Simulation summary

LiInO2 [I41/amd] by MACE-MPA-0+D3(BJ) (machine-learned potential) → formation energy -1.95 eV per atom
2H-silicon carbide, wurtzite-type initial configuration by PBEsol (remark: doubtful: it includes the strain energy of another functional's geometry) → formation energy -0.27 eV per atom [experiment: SiC (phase not stated): formation enthalpy = -65.3 kJ/mol (298 K)]
Sr2InTaO6 [No. 225] by LDA → formation energy -3.10 eV per atom
cubic perovskite GeTiO3 by PBEsol → formation energy -2.05 eV per atom